First-principles data

With DFT-HSE06, we obtain for F substituting for O in bixbyite diindium trioxide (charge +1) a minimum principal value of the onsite force-constant tensor Φ<sub>ii</sub> of the fluorine atom of 3.4 eV/Å², an on-site force constant of F along the intermediate principal axis of 4.5 eV/Å² and a largest eigenvalue of the on-site force-constant matrix of F of 9.1 eV/Å².